DFT results

crystal & symmetry & theory & result \\
\hline
B2 RuTa & Pm-3m & r2SCAN+rVV10 & density of electronic states g(E) within roughly 0.2 eV on either side of the Fermi level 1.462 states/eV per atom; average band velocity magnitude at EF 3.485 10⁵ m/s \\
gamma′-Fe3NiN & - & DFT (LDA) & density of electronic states g(E) within roughly 0.2 eV on either side of the Fermi level 1.391 states/eV per atom; spin polarization near the Fermi level -40.94 %; largest local magnetic moment (spin contribution) 1.765 μ_B \\